Simulation summary

SrB2S4 (space group I4/m) by PBEsol+D3 -> total-energy difference E − E_R-3 -17.25 meV/atom
double perovskite BiLuBa$_2$O$_6$ by MACE-MPA-0 (machine-learned potential) -> total-energy difference E − E_R-3 4.51 meV/atom